DFT results

PET-OMat-S (machine-learned potential) predicts that Zr4N (Pm-3m) has a lowest q = 0 optical phonon frequency ν_opt (minus sign if imaginary) of 152.3 1/cm.
r²SCAN gives As1 Cs1 Na2 Se4 (I-42m) a lowest q = 0 optical phonon frequency ν_opt (minus sign if imaginary) of 32.02 1/cm.